At the r2SCAN+D4+SOC level, In7P2S7Sb7Te12 in No. 146 (far configuration) (remark: doubtful: it includes the strain energy of another functional's geometry) shows an interaction energy of the pair (negative for attraction) of 0.818 eV.

According to PBEsol, the (001) surface of Sr2PdO3 in Immm (12.7 Å film) has an ionization potential of 2.8 eV.

According to HSE06, CdPbTe2 in No. 186 has a calculated band gap of 1.4 eV.

According to LDA, a (001)-oriented surface of ordered Ge0.5Si0.5O2 in No. 113 (5.6 Å thick) has a calculated band gap of 2.7 eV.